formula, system, theory, mass per unit volume [g/cm3], unique-axis lattice constant [angstrom], lowest optical phonon frequency ω_opt(Γ) [cm-1]
solid Cr(C5H5)(allyl)(CO)2, "molecular crystal, P21/c, Z = 8 (primitive cell), ordered model of the disordered structure", rev-vdW-DF2, 1.601, 12.889, 14